Computed values

Si(100)-(2×1) with 0.5 ML NH<sub>2</sub> and 0.5 ML H (one of each on every dimer, NH<sub>2</sub> all on one side of the row), band of the wag of NH2 bonded to Si (mixed with the Si-N stretch of NH2 bonded to Si; 4 modes per cell) at the reacting site before the step N-H* + HfCl4 → N-HfCl3* + HCl, cell area 1.2 nm² / rev-vdW-DF2 / intensity-weighted harmonic frequency ΣI_iω_i/ΣI_i: 518 cm^-1